Computed values

DFT (LDA) predicts that neutral V_W (next to 3 Ti and 11 W) in TiW6 (R-3m, No. 166) (28-atom simulation cell) has a DOS near EF (about ±0.4 eV) of 0.637 states/eV per atom. DFT (r2SCAN) predicts that a neutral O vacancy (site 3 of 8) in Mg5Zn3O8 (Pm) (32-atom cell) has a mean radial displacement of the defect's first coordination shell (positive outward) of -0.056 Å and a largest displacement magnitude among host-lattice atoms of 0.326 Å. hybrid DFT (HSE06) gives Ga_Cu in dicopper oxide (Pn-3m, No. 224) (1 of 16 replaced) (remark: doubtful: it includes the strain energy of another functional's geometry) a substitution energy of 0.54 eV. hybrid DFT (HSE06) gives the Cs2PdH4 (100) surface (P4_2/mnm, No. 136) (9.2-Å-thick slab) an ionization potential (IP) of 4.88 eV. DFT (r2SCAN) gives neutral O_i in Ti2InGa (P4/mmm, No. 123) (32-atom simulation cell) a DOS near EF (about ±0.4 eV) of 0.658 states/eV per atom. DFT (r2SCAN) predicts that MgNbCo2 (Fm-3m, No. 225) has a DOS near EF (about ±0.2 eV) of 0.403 states/eV per atom, a mean magnitude of the group velocity on the Fermi surface of 3.865 10⁵ m/s, a spin polarization around the Fermi energy of 78.67 % and a maximum site-projected spin moment of 0.899 Bohr magnetons. DFT (r2SCAN) predicts that neutral Ar_i in MnNiSe2 (P-3m1, No. 164) (36-atom cell, chemical potentials of the pure elements) (remark: doubtful: the cells may be in different spin or electronic states, so their differences needn't come from the stated change) has a formation energy E_f of 1.33 eV. PET-MAD-S 1.6 (machine-learned potential) predicts that Y3GeC (Cmcm, No. 63) has a G_VRH of 41.93 GPa, a Young's modulus E in the Hill approximation of 104.9 GPa, a VRH Poisson's ratio of 0.251, a longitudinal sound speed in the polycrystalline material of 4.917 km s⁻¹, a shear sound speed (polycrystalline) of 2.833 km s⁻¹ and an elastic-constant Debye temperature TD of 332.6 K. DFT-PBEsol gives the TaRhSi (001) surface (Pnma, No. 62) (10.9-Å-thick slab) a DOS near EF (about ±0.2 eV) of 0.664 states/eV per atom. DFT-PBEsol predicts that neutral Ga_Sc (13-fold site) in Sc6NiGa2 (P-62m, No. 189) (27-atom cell, chemical potentials of the pure elements) has a formation energy E_f of 0.02 eV. PET-MAD-S 1.6 (machine-learned potential) gives the CaY2Te3 (010) surface (Immm, No. 71) (6.1-Å-thick slab) a surface formation energy of 0.32 J/m². PET-OMat-S+D3(BJ) (machine-learned potential) gives ZrICl (Cm, No. 8) a G_VRH of 15.04 GPa, a Young's modulus E in the Hill approximation of 38.23 GPa and a VRH Poisson's ratio of 0.271.